First-principles data

| Formula | Symmetry | System | Theory | VBM depth below vacuum [eV] |
|---|---|---|---|---|
| monoclinic lithium metaplumbate | C2/c, monoclinic | (010) slab, 4.6 Å film | r²SCAN | 5.34 |